DFT results

Task: estimate the r²SCAN+rVV10 result for Cs3Na3CdBr8 [R-3m].
Answer: average net Bader charge per Cs atom 0.83 e, average net Bader charge per Na atom 0.88 e, average net Bader charge per Cd atom 1.10 e and average net Bader charge per Br atom -0.78 e